DFT results

Crystal	Symmetry	Case	Functional	Remark	Result
Sn2CuAu	Imm2	-	SevenNet-0 (machine-learned potential)	-	lowest zone-center optical phonon frequency (negative if imaginary) 19.67 cm⁻¹
Ti3SiO8	Cmmm	-	GFN1-xTB (tight binding)	-	atomic volume 8.9 Å³ per atom
Ti2HfSr3O9	P4/mmm	pressurized to 5 GPa	DFT (PBEsol)	-	CBM effective mass 0.59 m_e
HfVS4	P-4m2	-	MACE-MPA-0 (machine-learned potential)	doubtful; without LO-TO splitting	highest phonon wavenumber at q = 0 (without LO–TO splitting) 306 cm⁻¹
Sn2GeSi	Pmm2	-0.75% (100) biaxial strain	GFN1-xTB (tight binding)	-	atomic volume 27.4 Å³ per atom
InAlPSb	P-4m2	-	PBEsol+D3(BJ)	-	E_form -0.10 eV per atom
In2Ru	Fddd	-	DFT (PBEsol)	-	incompressibility 133 GPa
InGaAlP3	Imm2	-	GFN1-xTB (tight binding)	-	incompressibility 72 GPa
hcp gold	-	-0.8% (11-20) biaxial strain	EAM (force field)	without LO-TO splitting	highest phonon wavenumber at q = 0 (without LO–TO splitting) 134 cm⁻¹
Al3GaN4	P-43m	-1% (001) biaxial strain	DFT (PBE)	-	lowest zone-center optical phonon frequency (negative if imaginary) 241.2 cm⁻¹; direction-averaged optical dielectric constant 4.889
Ga4EuCsH4	P2/m	-	DFT (PBEsol)	-	atomic volume 17.0 Å³ per atom
AlNi2W	Fm-3m	pressurized to 16 GPa	DFT (PBEsol)	-	computed band-gap energy 0.00 eV